First-principles data

According to DFT (r2SCAN), a neutral vacant O site (VO) in strontium bismuth tantalum oxide (SrBi2Ta2O9) in I4/mmm (Wyckoff position 4d at (0, 0.5, 0.25), in the O-rich limit) has a formation energy of 4.31 eV.

According to DFT (r2SCAN), a (100) slab of copper manganese arsenide (MnCuAs) in Pnma (Mn-terminated, with Cu beneath) has a surface formation energy of 0.88 J m-2.